YMnC2 (Cmcm), spins parallel; HSE; magnetic moment per atom: 0.48 μ_B/atom
tetragonal V2MnAl (P42/mmc, tetragonal); PET-OMat-S (machine-learned potential); C44: 71.25 GPa; polycrystalline Poisson's ratio ν (Hill average): 0.311; longitudinal sound velocity vl (polycrystalline): 6.523 km/s; transverse wave speed cT in a polycrystalline solid: 3.416 km/s; Debye characteristic temperature from elastic data: 485.9 K
hexagonal mercury selenide (HgSe) (P63/mmc, hexagonal); GGA-PBEsol; formation enthalpy: -0.10 eV per atom [lab value: HgSe (F-43m): formation enthalpy = -10.35 kcal/mol (298 K)]
AsOF (P21); rMS-RPBEl; mh* (harmonic average over directions): 1.791 mₑ
tetragonal Au3Cd (I4/mmm, tetragonal), +2% uniaxial strain along [110], other dimensions held; GGA-PBEsol; electronic DOS in a window of about ±0.2 eV centered on the Fermi energy: 0.292 states/eV per atom; Fermi-surface average of vF: 12.95 10⁵ m/s; E_strained − E_unstrained: 3.806 meV atom⁻¹; applied uniaxial stress (σ > 0 for tension): 3.373 GPa
trigonal In3Y4BN8 (P3m1, trigonal), on the lattice of Ga3Y4BN8; HSE; calculated Eg^dir: 1.490 eV
tetragonal Ca2HfTiO6 (P4/mbm, tetragonal); HSE; formation enthalpy: -3.39 eV per atom
tetragonal Ti4Fe5Ga (P4/mmm, tetragonal); r²SCAN; formation enthalpy: -0.20 eV per atom
trigonal HfZrGeO6 (P3m1, trigonal); MACE-MPA-0 (machine-learned potential); lowest optical phonon frequency at Γ (imaginary shown as negative): -108.7 cm-1
tetragonal Sr2Pd3ZnGe4 (P-4m2, tetragonal), -0.5% uniaxial strain along [001]; r²SCAN; electronic DOS in a window of about ±0.2 eV centered on the Fermi energy: 0.416 states/eV per atom; E_strained − E_unstrained: 0.040 meV atom⁻¹; applied uniaxial stress (σ > 0 for tension): -0.365 GPa
Ba2TiSnO6 (Fm-3m), -2.25% biaxial strain in the (001) plane, other dimensions held; WC; calculated Eg^dir: 3.309 eV
orthorhombic MnFeGe (Pmmn, orthorhombic), at 8 GPa; GGA-PBEsol; volume per atom: 12.0 A^3/atom
tetragonal RuNiSi (P4/nmm, tetragonal); GGA-PBEsol (remark: without LO-TO splitting); highest-frequency Γ mode without LO–TO splitting: 420 cm-1
trigonal TiSnTaTe6 (P3m1, trigonal); HSE06+D3(BJ); formation enthalpy: -0.41 eV per atom
beta-Nb2C (P-31m), -1% uniaxial strain along [11-20]; DFT-LDA; electronic DOS in a window of about ±0.2 eV centered on the Fermi energy: 0.452 states/eV per atom
TiMo2S8 (C2/m); DFT-LDA; electronic DOS in a window of about ±0.4 eV centered on the Fermi energy: 0.503 states/eV per atom